Calculated properties

MgCoCuO4 (space group No. 74) was studied in AM05, where its maximum local spin moment equals 0.643 Bohr magnetons. The (11-20) face of InMnGaF6 (space group No. 149) (t_film = 8.1 Å) was studied in r²SCAN+rVV10, where its maximum local spin moment equals 4.426 Bohr magnetons. Within MS0, a (001)-oriented slab of NdTeCl (ca. 8 Å thick) is found to have a maximum local spin moment of 2.671 Bohr magnetons. Cs2VBr6 (space group No. 225) was studied in PBEsol, where its maximum local spin moment equals 1.058 Bohr magnetons. Within r2SCAN, Re substituting for Cd in Cu2CdGeTe4 (space group I-42m) (1 in 4) (remark: doubtful) is found to have a maximum local spin moment of 0.483 Bohr magnetons. Within optPBE-vdW, a (100) film of Sr2NiO3Cl (about 8 Å thick, with V for the outermost Ni) is found to have a maximum local spin moment of 1.442 Bohr magnetons. A nanosheet of CrSCl (space group No. 59) (1-layer slab) was studied in HLE17, where its maximum local spin moment equals 3.315 Bohr magnetons. Within r2SCAN, an arsenic dopant on a selenium site (site 4 of 4) in VMo2NbSe8 (space group No. 187) (substitution level 1/24) is found to have a maximum local spin moment of 1.135 Bohr magnetons.